Compound; Symmetry; System; Functional; Distance from the Ba atom to its nearest neighbour, N (charge -1) [Å]; Displacement of the Ba atom from the lattice site (charge -1) [Å]
Al₇BN₈; Cm; barium dopant on an aluminum site (BaAl), ordered-alloy cell, site 4b, N coordination number 4, mean interatomic distance to these N atoms 1.90 Å; DD-RSH-CAM; 2.37; 0.14